Simulation summary

SiHCl3* → SiHCl2* + Cl* on Ru/Si-terminated CsCl-type RuSi(110) with 12.3 O/nm² preadsorbed, 0.97 nm² cell
functional: rev-vdW-DF2
remark: this method missed its lab check on clean surfaces' barriers; the layer has a lower arrangement that the search missed; the barrier may be too high, as the path starts above the reactants' lowest state; the surface itself rearranges; counts from the reactant's rearranged layer; the top may be too high, as its layer is in a higher form than the reactant's; the search may have missed a lower arrangement of the layer; may include a further rebuilding of the surface; the clean surface's value is doubtful; it binds differently on the clean surface
energy of the transition state less that on the clean surface, both relative to the gas: 2.37 eV

dissociation of adsorbed Mo((CH3)3CN)2Cl2 into Mo((CH3)3CN)Cl2* plus (CH3)3CN* on molybdenum ((110) facet) preloaded with 11.4 Si per square nanometre, 1.75 nm² cell
functional: RPBE//rev-vdW-DF2
remark: the barrier may be too high, as the path starts above the reactants' lowest state; the surface itself rearranges; the clean surface was searched harder than the layer
energy of the transition state less that on the clean surface, both relative to the gas: 2.83 eV

reaction Ru(CH2CHCH2)2(cod)* → Ru(CH2CHCH2)2* + cod* on Ru(0001) precovered with 10.1 H per nm², 1.59 nm² cell, cod: 1,5-cyclooctadiene
functional: RPBE//rev-vdW-DF2
remark: the search may have missed a lower arrangement of the layer; DFT didn't follow the whole path; the clean surface's value is doubtful; it binds differently on the clean surface
energy of the transition state less that on the clean surface, both relative to the gas: 0.32 eV

reaction Ir(C2H4)2(Cp)* + H* → Ir(C2H4)2* + CpH* on Ir(211) precovered with 5.5 H per nm², 1.82 nm² cell
functional: r²SCAN+rVV10//rev-vdW-DF2
remark: the same calculation in rev-vdW-DF2 missed its lab check on clean surfaces' barriers; the clean surface was searched harder than the layer; an earlier saddle may be higher; the clean surface's cell may differ in width; the clean surface's value is doubtful
energy of the transition state less that on the clean surface, both relative to the gas: 0.90 eV